C16H12Cl2CoN8 in P-1 / r2SCAN+rVV10 / per-atom electron population of the occupied Co(3d) states 7.2 / Co 3d-band center vs. VBM (occupied states) -2.01 eV / per-atom electron population of the occupied C(2p) states 2.4 / C 2p-band center vs. VBM (occupied states) -5.82 eV / per-atom electron population of the occupied N(2p) states 3.4 / N 2p-band center vs. VBM (occupied states) -4.52 eV
Pt6Sc5Ca in Cmmm / r²SCAN / enthalpy of formation -1.24 eV atom⁻¹
Ag6Mg5Y in P2/m / r²SCAN / theoretical VBM–CBM gap 0.00 eV
SnIn3Au4Ba2 in P-4m2 / r²SCAN / real dielectric function ε1(633 nm) -13 / imaginary part of the dielectric constant at a wavelength of 633 nm 16
InFr2Br5 in I4mm / r2SCAN+rVV10 / energy separation between the two highest valence bands 0.02 eV
In12AgLa4 in Im-3m / r²SCAN / average Bader volume of La 24.6 Å3 / average Bader volume of Ag 23.3 Å3 / average Bader volume of In 27.3 Å3
In2RuCoLa6 in Fm-3m / r²SCAN / EFG Vzz (La) 17.4 ×10²¹ V/m² / EFG asymmetry parameter η at the La site 0.00 / magnitude of the La quadrupole coupling constant 86.7 MHz / highest-frequency La NQR line 18.6 MHz / EFG Vzz (Co) 0.00 ×10²¹ V/m² / EFG Vzz (Ru) 0.00 ×10²¹ V/m²
KV2O4(SeO3) in Pnma / r2SCAN+U / per-atom electron population of the occupied K(3p) states 6.0 / K 3p-band center vs. VBM (occupied states) -12.44 eV / per-atom electron population of the occupied V(3d) states 3.0 / V 3d-band center vs. VBM (occupied states) -3.97 eV / per-atom electron population of the occupied Se(4p) states 2.0 / Se 4p-band center vs. VBM (occupied states) -6.19 eV
Sc7La in Fm-3m / r²SCAN (remark: metallic, and in good metals electrons carry most of the heat) / K/G 1.76 / longitudinal elastic wave velocity (vl) 4.82 km/s / transverse acoustic velocity 2.74 km/s / average acoustic velocity 3.05 km/s / Debye temperature (ΘD) 305 K / κ_min 0.65 W/m-K
Ga2Pd2CaSr in P-3m1 / r²SCAN / enthalpy of formation -0.70 eV atom⁻¹
CeLiCs2I6 in Fm-3m / r2SCAN+U / V/N 45.4 Å³ per atom
Na2TmWO8P in Ibca / r²SCAN / average electron effective mass 4.00 m0